Simulation summary

We ran DFT-r2SCAN on Sr4Au5Ge2 [No. 10] and found that its average net Bader charge per Sr atom is 1.42 e, its average net Bader charge per Au atom is -0.90 e and its average net Bader charge per Ge atom is -0.58 e.

We ran DFT-r2SCAN on LaRh5SnP2 [No. 123] and found that its average net Bader charge per La atom is 1.61 e, its average net Bader charge per Rh atom is -0.44 e, its average net Bader charge per Sn atom is 0.77 e and its average net Bader charge per P atom is -0.08 e.

When Y3Au [No. 63] is calculated with DFT-r2SCAN, the average net Bader charge per Y atom is 0.91 e and the average net Bader charge per Au atom is -2.73 e.

We ran DFT-r2SCAN on tellurium trioxide [No. 52] and found that its average net Bader charge per Te atom is 3.44 e and its average net Bader charge per O atom is -1.15 e.

We ran r2SCAN+rVV10 on Ba5InI4 [No. 87] and found that its average net Bader charge per Ba atom is 1.21 e, its average net Bader charge per In atom is -2.18 e and its average net Bader charge per I atom is -0.97 e.

When Pt4AuSe8 [No. 216] is calculated with DFT-r2SCAN, the average net Bader charge per Pt atom is 0.17 e, the average net Bader charge per Au atom is 0.01 e and the average net Bader charge per Se atom is -0.09 e.

We ran r2SCAN+U on Sr2TiNbO6 [No. 123] and found that its average net Bader charge per Sr atom is 1.63 e, its average net Bader charge per Ti atom is 2.26 e, its average net Bader charge per Nb atom is 2.64 e and its average net Bader charge per O atom is -1.36 e.

We ran r2SCAN+rVV10 on Cs2LiPS4 [No. 70] and found that its average net Bader charge per Cs atom is 0.83 e, its average net Bader charge per Li atom is 0.87 e, its average net Bader charge per P atom is 1.56 e and its average net Bader charge per S atom is -1.03 e.

When Yb2In [Pnma] is calculated with DFT-r2SCAN, the average net Bader charge per Yb atom is 1.06 e and the average net Bader charge per In atom is -2.12 e.

When Sc2Mg3Hf2 [No. 65] is calculated with DFT-r2SCAN, the average net Bader charge per Sc atom is 1.16 e, the average net Bader charge per Mg atom is 0.11 e and the average net Bader charge per Hf atom is -1.33 e.

We ran DFT-r2SCAN on Au2GaAl [R3m] and found that its average net Bader charge per Au atom is -1.25 e, its average net Bader charge per Ga atom is 0.60 e and its average net Bader charge per Al atom is 1.90 e.

When CuRuO4 [No. 30] is calculated with r2SCAN+U, the average net Bader charge per Cu atom is 1.35 e, the average net Bader charge per Ru atom is 2.20 e and the average net Bader charge per O atom is -0.89 e.

When ZrTi2Au [No. 131] is calculated with DFT-r2SCAN, the average net Bader charge per Zr atom is 0.82 e, the average net Bader charge per Ti atom is 0.81 e and the average net Bader charge per Au atom is -2.45 e.

When Zn3TeSe2 [No. 9] is calculated with r2SCAN+rVV10, the average net Bader charge per Zn atom is 0.75 e, the average net Bader charge per Te atom is -0.60 e and the average net Bader charge per Se atom is -0.83 e.

When Ba2Pt5Si [No. 107] is calculated with DFT-r2SCAN, the average net Bader charge per Ba atom is 1.33 e, the average net Bader charge per Pt atom is -0.84 e and the average net Bader charge per Si atom is 1.56 e.

We ran r2SCAN+rVV10 on C2H4NaO6P [No. 13] and found that its average net Bader charge per Na atom is 0.90 e, its average net Bader charge per H atom is 0.38 e, its average net Bader charge per C atom is 1.09 e, its average net Bader charge per P atom is 3.87 e and its average net Bader charge per O atom is -1.42 e.

We ran r2SCAN+rVV10 on RbAgCeBr6 [No. 163] and found that its average net Bader charge per Rb atom is 0.86 e, its average net Bader charge per Ag atom is 0.56 e, its average net Bader charge per Ce atom is 2.07 e and its average net Bader charge per Br atom is -0.58 e.

We ran DFT-r2SCAN on La2Ni3Ge5 [No. 72] and found that its average net Bader charge per La atom is 1.50 e, its average net Bader charge per Ni atom is -0.40 e and its average net Bader charge per Ge atom is -0.36 e.

When Ba2Cd2O2SeS [No. 156] is calculated with r2SCAN+rVV10, the average net Bader charge per Ba atom is 1.51 e, the average net Bader charge per Cd atom is 0.90 e, the average net Bader charge per O atom is -1.36 e, the average net Bader charge per Se atom is -1.01 e and the average net Bader charge per S atom is -1.10 e.

When CaCuNiF6 [P42nm] is calculated with r2SCAN+U, the average net Bader charge per Ca atom is 1.69 e, the average net Bader charge per Cu atom is 1.47 e, the average net Bader charge per Ni atom is 1.51 e and the average net Bader charge per F atom is -0.78 e.

We ran DFT-r2SCAN on MgCu2Ga [No. 225] and found that its average net Bader charge per Mg atom is 1.60 e, its average net Bader charge per Cu atom is -0.65 e and its average net Bader charge per Ga atom is -0.30 e.

When Sc3Co2In3 [No. 189] is calculated with DFT-r2SCAN, the average net Bader charge per Sc atom is 1.46 e, the average net Bader charge per Co atom is -1.20 e and the average net Bader charge per In atom is -0.65 e.

We ran DFT-r2SCAN on CsNaRe2O8 [No. 164] and found that its average net Bader charge per Cs atom is 0.92 e, its average net Bader charge per Na atom is 0.91 e, its average net Bader charge per Re atom is 2.92 e and its average net Bader charge per O atom is -0.96 e.

We ran r2SCAN+rVV10 on K2Hf(OH)6 [No. 148] and found that its average net Bader charge per K atom is 0.86 e, its average net Bader charge per Hf atom is 2.79 e, its average net Bader charge per O atom is -1.37 e and its average net Bader charge per H atom is 0.61 e.